With BEEF-vdW, we obtain for a Ga$_{4}$Rh$_{5}$Fe(110) slab (space group P4/mmm) (film thickness 4.2 Å) a net magnetic moment μ of 0.43 μ_B/atom.

Calculations on Bi$_{2}$Ba$_{3}$ (space group P$\bar{3}$m1) with r²SCAN yield an E$_{form}$ of -1.14 eV/atom.

Calculations on a GaPd$_{2}$CaGe(100) slab (space group P4/nmm) (film thickness 8.3 Å) with vdW-DF-cx (remark: doubtful: it includes the strain energy of another functional's geometry) yield a γ$_{surf}$ of 1.27 J m-2.

With r²SCAN, we obtain for $\mathrm{Pt_{Ni}}$ in Ni$_{3}$N (space group P6$_{3}$22) (1/18 substitution) an a-axis lattice constant of 4.609 Å, a unit cell dimension c of 4.273 Å, an average bond length at the dopant site (2 nearest neighbors) of 2.079 Å and a ΔV$_{atom}$/V$_{atom}$ of 2.661 %.

Calculations on $\mathrm{Cd_{Cu}}$ in Cu$_{2}$LiSi (space group Fm$\bar{3}$m) (1/16 substitution) with optB86b-vdW yield a density of states N(E) averaged over approximately E$_{F}$ ± 0.4 eV of 0.211 states/eV per atom.

With HISS+SOC, we obtain for an AuSr$_{2}$Sb(110) slab (space group Fm$\bar{3}$m) (film thickness 5.5 Å) a computed minimum vertical band gap of 1.085 eV.

Calculations on an InRuO$_{4}$(001) slab (space group P2/c) (film thickness 7.8 Å) with HSE (remark: not the ground state) yield a γ$_{surf}$ of 1.36 J m-2.

Calculations on Al$_{4}$CdSbAs$_{3}$Se (space group Pm) with HSE yield a mean separation ⟨d⟩ between arsenic and its 4 closest neighbors of 2.491 Å.

Calculations on Ti substituting for Yb in YbVO4 (space group I41/amd) (1 in 6) with HSEsol (remark: doubtful: the run may have ended in a false, metastable or unconverged electronic or spin state) yield a total magnetization of the cell of 4 μ_B.

With HSE, we obtain for neutral $\mathrm{Cu_{Rh}}$ (next to 4 Al and 4 Cu) in Al$_{3}$CuRh$_{4}$ (space group Pmmm) (relative to the pure elements, supercell of 32 atoms) (remark: doubtful: it includes the strain energy of another functional's geometry) an energy of formation of 0.86 eV.

Calculations on neutral $\mathrm{Ti_{Sn}}$ (site 2 of 3) in NbSn$_{3}$TiS$_{10}$ (space group P3m1) (supercell of 45 atoms) with HSE06+D3(BJ) yield a density of states N(E) averaged over approximately E$_{F}$ ± 0.4 eV of 0.177 states/eV per atom.

With HSE, we obtain for a neutral Ru vacancy (site 4 of 4) in Nb3Ru7Ir2 (space group P-4m2) (48-atom cell) a density of states N(E) averaged over approximately E$_{F}$ ± 0.4 eV of 0.775 states/eV per atom.